{"compound": "Si", "system": "substitutional sulfur adjacent to a nickel interstitial defect, charge 0, atom: S with 1 Ni at 2.17 Å and 3 Si at 2.22 to 2.37 Å, part of the defect", "method": "r²SCAN ΔSCF", "remark": "such values missed their lab check, which had only other elements; one k-point can split like atoms by about 0.3 eV", "S 2p BE shift due to initial-state effects, relative to the S-on-Si defect at q = 0 [eV]": -0.34}